First-principles data

According to transition-state theory on r²SCAN+rVV10, the reaction C4H7O2* + H* → C3H8 + CO2* at a full inhibitor layer of butanoic acid (bound by nPrCOOH + OH* → C4H7O2* + H2O; 4.5 per nm²) on amorphous Al2O3 with 7.2 OH per nm² (1.11 nm² cell) (remark: this method missed its lab check on layers' densities and losses; a product that is written as adsorbed lies loose; one patch of a glass that a learned potential made; other bonds change too; the loss may only thin the layer; the slab has a lower form; with estimated vibrations) has a log10 of the net turnover frequency in s⁻¹ at 150 °C, neglecting competing reactions of -15.6, a log10 of the net turnover frequency in s⁻¹ at 250 °C, neglecting competing reactions of -10.1, a log10 of the net turnover frequency in s⁻¹ at 350 °C, neglecting competing reactions of -6.3 and a log10 of the net turnover frequency in s⁻¹ at 450 °C, neglecting competing reactions of -3.6.
According to r²SCAN+rVV10, one CO2 molecule in OSG (SiCOH) with two methyl groups per three Si atoms (modeled as Si27C18O45H54) (closest guest–host pair O···H at 2.29 Å, in one cell's bottleneck centred 1.99 Å from the nearest atom of the glass without the guest) (remark: the glass is a bond-switching model; one of the path's saddles is unconfirmed, so the barrier may be too low; a lower path may be missing) has a distance covered in the barrier-crossing hop of 3.0 Å, a net displacement of the most displaced host atom in the barrier-crossing event of 1.2 Å, an activation energy for that single hop out of the shallower well (coarser computational settings) of 0.16 eV and an energy barrier for that single jump from its lower-energy side at coarser settings of 0.22 eV.